zinc vanadium manganese oxide Zn₂V₃MnO₈ (R3̄m), +1.5% biaxial strain in the (0001) plane
functional: BEEF-vdW
density of states within about 0.4 eV of the Fermi energy: 0.572 states/eV per atom
spin polarization near the Fermi level: 91.13 %
largest single-site spin moment (m_max): 3.915 Bohr magnetons